First-principles data

* amorphous In-Ga-Zn oxide (In:Ga:Zn = 1:3:2), O atom (bonded to 1 In, 1 Ga and 1 Zn; 3.45 Å from the defect) at interstitial H (charge -1; as H on metal; nearest metals Ga at 1.5 Å, Zn at 2.5 Å, In at 2.5 Å, Ga at 3.0 Å and Zn at 3.4 Å): HSE06 on r²SCAN geometries (remark: such values missed their lab check; a learned potential made the glass; usually not the lowest form at this charge) ¹⁷O C_Q 5.96 MHz
* 180° domain wall on the (010) plane of Pca2_1 ZrO2, unflipped tetragonal pattern, half-cell-shifted polar layers, under 0% (a) and -3% (b) strain orthogonal to the polar axis: PBEsol (remark: not checked against measurements) σDW 346.9 mJ/m², areal energy barrier for the whole domain wall to move by one step, oxygen not leaving its cation tetrahedron 69.7 mJ/m², change in polarization across the wall, with oxygen staying in its cation tetrahedron 121.6 μC cm⁻²
* Co impurity at the bcc W Σ9 (114)[1-10] symmetric tilt GB, sitting substitutionally on W positions, solute excess counted as 2.35 solute atoms per nm²: r²SCAN + Landauer transport (remark: this method missed its lab check on pure metals' clean boundaries; the functionals differ widely on the added resistance; what a magnetic solute adds depends strongly on the functional; the functionals differ on the solute's moment; may not be converged) spin-resolved specific resistance (spin up) 2.81 fΩ m², RA of the spin-down channel alone 2.52 fΩ m²
* the gas-phase dissociative ionization e⁻ + SiF(OMe)2 → Si(OMe)2 + F⁺ + 2 e⁻: B2GP-PLYP-D3(BJ)//ωB97X-D3(BJ) (remark: not checked against measurements) thermodynamic threshold (T = 0 K) 21.90 eV
* NO⁻ formation from Fe(NO)2 by gas-phase DEA with loss of neutral Fe(NO): ωB97M-V//ωB97X-D3(BJ) (remark: not checked against measurements; spin-contaminated; a ground state's spin is unsure) thermodynamic threshold (T = 0 K) 2.27 eV
* C (Fd-3m, No. 227), Fe_i center, q = +1, S = 1/2, n_def = 1 × 10²⁰ cm⁻³, no scattering by free electrons or holes: HSE06 (partly with r²SCAN force constants) + T-matrix and Boltzmann transport (remark: the same calculation in r2SCAN missed its lab check on dopants that give free carriers; leaves out scattering by the defect's spin or reorientation; from a small supercell, whose images affect the defect strongly) phononic thermal conductivity kph at 200 K 638 W m⁻¹ K⁻¹, phononic thermal conductivity kph at 400 K 342 W m⁻¹ K⁻¹, phononic thermal conductivity kph at 600 K 316 W m⁻¹ K⁻¹
* Ru(CH3) + O → Ru(CH2) + OH reaction with all species adsorbed on Ru(0001): harmonic transition-state theory on r²SCAN+rVV10//rev-vdW-DF2 (remark: the same calculation in rev-vdW-DF2 missed its lab check on barriers) common logarithm of the rate constant of the forward reaction in s⁻¹ per site, at 200 °C and unit coverages -3.1, common logarithm of the rate constant of the forward reaction in s⁻¹ per site, at 300 °C and unit coverages -0.5, common logarithm of the rate constant of the forward reaction in s⁻¹ per site, at 400 °C and unit coverages 1.3, log10(k_rev/s⁻¹) at 300 °C, per site at unit coverages 6.1
* amorphous Si3N4 with 4.3 NH2 and 4.3 NH per nm², RuO4 adsorbed on a full inhibitor layer of butylamine (bound by BuNH2 → C4H11N*; 1.7 per nm²), 1.16 nm² cell: transition-state theory on HSE06-D3(BJ)//r²SCAN+rVV10 (remark: not checked against measurements; one patch of a glass that a learned potential made; the adsorbed precursor is ionized, so this holds only at about one per cell; the slab has a lower form; with estimated vibrations) Arrhenius activation energy for molecular desorption (250 °C) 0.97 eV, lg(k_des/s⁻¹), molecular desorption, T = 150 °C 3.8, lg(k_des/s⁻¹), molecular desorption, T = 250 °C 6.1, lg(k_des/s⁻¹), molecular desorption, T = 350 °C 7.5
* OH-terminated amorphous Al2O3 (7.2 OH nm⁻²), reaction WF6 → WF5* + F* at a full inhibitor layer of bis(dimethylamino)dimethylsilane (bound by SiMe2(NMe2)2 + H* → SiC4H12N* + C2H7N; 1.8 per nm²), 1.11 nm² supercell: r²SCAN+rVV10 (remark: not checked against measurements; from a constrained structure, not a true saddle; one patch of a glass that a learned potential made; other bonds change too; the slab has a lower form; the top may be a constrained point on the way into the layer) transition-state level, with the zero of energy at the separated reactants -0.23 eV, inhibitor-induced shift in transition-state energy (inhibited minus uninhibited surface, each at its best site) 1.23 eV
* anatase TiO2 with 1 Dy for Ti and 1 interstitial H in 8 formula units, lowest arrangement found, stress-free, space group P1: PBEsol (remark: not checked against measurements) lowest zone-center optical phonon frequency of the 25-atom cell without LO-TO splitting 54 cm^-1, Gamma-point frequency of the top optical branch (25-atom cell, nonanalytic term omitted) 3382 cm^-1
* InGaZnO4 in a low-density amorphous state at 5.53 g/cm³, O atom (neighbours Ga at 1.84 Å (which has 5 O), In at 2.10 Å (5 O), In at 2.15 Å (6 O)), quenched, defect-free, sample ID 2, 1 eV broadening applied, energy calibrant: measured ZnO peak: r²SCAN with half a core hole (remark: such values missed their lab check; a learned potential made the glass) energy of the 5th of 6 peaks in the oxygen K-edge X-ray absorption spectrum 542.9 eV, energy of the 6th of 6 peaks in the oxygen K-edge X-ray absorption spectrum 547.0 eV
* Mo (Im-3m, No. 229), P at a vacancy trap site: r²SCAN+rVV10 on rescaled r²SCAN geometries (remark: not checked against measurements) log10 of the vacancy concentration per host atom required to trap 50% of the P at 100 °C -98.1, log10 of the vacancy concentration per host atom required to trap 50% of the P at 400 °C -54.7, log10 of the vacancy concentration per host atom required to trap 50% of the P at 800 °C -34.6
* aqueous equilibrium [Au(H2O)2]⁺ + S2O3²⁻ ⇌ [Au(S2O3)(H2O)]⁻ + H2O, ligand, in any protonation state: thiosulfate: DLPNO-CCSD(T)/CBS//B3LYP-D4 plus ωB97M-V/SMD solvation with no outer waters (remark: the same calculation in ωB97M-V/SMD missed its lab check; the method's mean absolute error on like measurements is 9.5 log units) log K for binding at 25 °C 28.8
* interstitial H near the pseudomorphic Al0.25Ga0.75N/GaN(0001) interface, 2.7 Å into the GaN from interface 1, the Ga face, (0001), of GaN against Al0.25Ga0.75N, bonded to 1 N at charge +1, bonded to 3 Ga at charge -1, Fermi level at the VBM of GaN, against H2 molecules: HISS (remark: one site in one model; its depth differs with its charge; not checked against measurements) defect formation energy in charge state +1 -1.17 eV
* anatase-type TiO2, (001) film strained 50% of the way to the lattice of SrRuO3, space group I41/amd, the ideal anatase cell's axes a ≤ b: PBEsol on r²SCAN+rVV10 geometries (remark: this method missed its lab check) high-frequency dielectric constant along a 6.90, b-axis optical permittivity 6.90, ε∞ along c 6.42
* P21/c monoclinic phase of HfO2 with Al dopants at 6.25% of cation sites and charge-neutralizing O vacancies at 1.56% of sites, epitaxially strained to the (111) plane of the polar phase at -2% biaxial strain, in its own lowest-energy orientation, single Hf30Al2O63 SQS: r²SCAN+rVV10 (remark: not checked against measurements; the monoclinic phase is strongly distorted) min(apc, bpc, cpc) 5.001 Å, pseudocubic lattice parameter bpc, with apc ≤ bpc ≤ cpc 5.134 Å, largest pseudocubic lattice parameter 5.308 Å
* bare Cu(111), ordered monolayer of the alkyne C12H5F17 (R-C≡CH → RCC* + ½ H2, R = 1H,1H,2H,2H-perfluorodecyl), 3.64 molecules per nm², 2 per cell: optB88-vdW on rev-vdW-DF2 geometries (remark: this kind of calculation missed its lab check; such changes were mostly too negative; noisy by about 0.05 eV) WF shift vs. uncoated substrate -0.06 eV
* a-InGaO (In:Ga = 3:1), O atom (bonded to 4 In; 3.98 Å from the defect) (the higher in coupling of 2 such) at an O vacancy holding two H (charge +2; as one H on metal and a hydroxyl; the missing O was bonded to 1 In and 2 Ga; nearest metals Ga at 1.7 Å, Ga at 2.2 Å, In at 2.4 Å, In at 3.2 Å and Ga at 3.4 Å): r²SCAN (remark: such values missed their lab check; a learned potential made the glass; includes a lasting rearrangement of the glass) ¹⁷O C_Q 2.87 MHz, electric field gradient asymmetry parameter 0.70
* Au2 Ga1 Mg1 (P63/mmc, No. 194): TASK (remark: not checked against measurements) resistivity–mean free path product for transport along a, constant-λ approximation 11.4 ×10⁻¹⁶ Ω m², (ρ₀λ)_c, constant mean free path 26.0 ×10⁻¹⁶ Ω m², directionally averaged resistivity–mean free path product, constant-λ approximation 14.1 ×10⁻¹⁶ Ω m²
* Al (Fm-3m, No. 225), edge dislocation with Burgers vector 1/2⟨110⟩, b ∥ ⟨110⟩ with b = 1/2⟨110⟩, ξ ∥ ⟨112⟩, (111) glide plane, periodic array of dipoles with cores spaced 25 Å: PBEsol (remark: not checked against measurements) lowest Voronoi volume change per atom with respect to the bulk, dislocation core -2.5 %, most positive relative deviation of a core atom's Voronoi cell volume from its bulk value 8.0 %, 25%-to-75% width of the edge component of the disregistry 9.3 Å
* gas-phase dissociative ionization e⁻ + SnMe3(SiH3) → SnMe3⁺ + SiH3 + 2 e⁻: PBE0-D3(BJ)//ωB97X-D3(BJ) (remark: not checked against measurements) thermodynamic threshold (T = 0 K) 9.11 eV
* monoclinic HfO2 (P21/c, No. 14), Mn_Hf center, spin state with total moment 4 μB for defect charge +1 and 3 μB for defect charge 0: r²SCAN (remark: the spin is unsure; one charge would lose its carrier to a band) ΔQ (+1/0) 2.26 amu^½ Å, maximum atomic displacement between charge states +1 and 0 0.13 Å
* C-type Y2O3, N_i center, at the chemical-potential limit giving the lowest formation energy, Δμ(N) = -1.03 eV (elemental reference): r²SCAN with HSE06 band edges (remark: a lower state may be missing; the guest may have taken a host atom's site; not checked against measurements) E_f(q = -3, EF = E_VBM) 14.70 eV
* zinc-blende CdS (F-43m, No. 216), Cr_Cd center: HSE06 nearest-neighbor Cr-S distance (charge state +2) 2.23 Å, chromium displacement from the lattice site in the +2 charge state 0.03 Å, nearest-neighbor Cr-S distance (charge state +1) 2.33 Å, chromium displacement from the lattice site in the +1 charge state 0.08 Å, nearest-neighbor Cr-S distance (charge state 0) 2.42 Å, chromium displacement from the lattice site in the 0 charge state 0.04 Å